Computed values

With MACE-MPA-0+D3(BJ) (machine-learned potential), we obtain for In2Ga2Al2Sb5As [Cm] (close pair) a pair association energy (negative favors association) of -0.220 eV.

With DFT (LDA), we obtain for Te8I [P1] (middle pair) (remark: doubtful: it includes the strain energy of another functional's geometry) a pair association energy (negative favors association) of -0.514 eV.

Calculations on Ge3Si12P [P1] (close pair) with DFT-PBEsol (remark: doubtful) yield a pair association energy (negative favors association) of 0.464 eV.

Calculations on triclinic In₇Sb₇S₇P₂Te₁₂ [#1] (close pair) with CHGNet 0.3.0+D3(BJ) (machine-learned potential) (remark: doubtful: the cells may differ in a second way, such as a distortion that only some of them made, so their differences needn't come from the stated change) yield a pair association energy (negative favors association) of 0.177 eV.

Calculations on monoclinic Li₇ZnSi₄ [#8] (middle pair) with SevenNet-l3i5 (machine-learned potential) yield a pair association energy (negative favors association) of -0.051 eV.

Calculations on triclinic Si₆ON₇ [#1] (far pair) with DFT-PBEsol (remark: doubtful: it includes the strain energy of another functional's geometry) yield a pair association energy (negative favors association) of -2.055 eV.

Calculations on triclinic Li₈BC₇ [#2] (middle pair) with r²SCAN+D3(BJ) (remark: doubtful: it includes the strain energy of another functional's geometry) yield a pair association energy (negative favors association) of -3.771 eV.

With MACE-MPA-0+D3(BJ) (machine-learned potential), we obtain for triclinic Al₈As₂PN₅ [#1] (close pair) a pair association energy (negative favors association) of 1.585 eV.